Computed values

1. TaNiAl2 intermetallic [I-4m2], -4.5% uniaxial strain parallel to [001]: PBE mean ε_trans 1.639 %
2. wurtzite AlN [P63mc], +1% uniaxial strain along [1-100]: PBEsol mean ε_trans -0.254 %